Computed values

| crystal | symmetry | case | functional | result |
|---|---|---|---|---|
| trigonal Y3Zn2Ga | P-3m1, trigonal | - | r²SCAN | density of electronic states g(E) within roughly 0.2 eV on either side of the Fermi level 0.731 states/eV per atom |
| Pt5Ag3 | Amm2 | +1% biaxial strain in the (001) plane | rev-vdW-DF2 | density of electronic states g(E) within roughly 0.2 eV on either side of the Fermi level 0.823 states/eV per atom |
| orthorhombic Fe3Ni | Immm, orthorhombic | - | r²SCAN | density of electronic states g(E) within roughly 0.2 eV on either side of the Fermi level 0.721 states/eV per atom; mean Fermi velocity ⟨vF⟩ 3.615 10⁵ m/s; spin polarization near the Fermi level -63.02 %; largest local spin magnetic moment μ_spin 2.873 μB |
| monoclinic RhSi | C2/m, monoclinic | - | GGA-PBEsol | density of electronic states g(E) within roughly 0.2 eV on either side of the Fermi level 0.222 states/eV per atom; mean Fermi velocity ⟨vF⟩ 3.907 10⁵ m/s |